[PET-OMat-S+D3(BJ) (machine-learned potential)] TiSnSi8C10 in No. 160 (remark: doubtful: the cell and its end members may not have kept one structure): excess enthalpy over a mechanical mixture of R3m SnSi4C5 and R3m TiSi4C5 = 2.718 meV per atom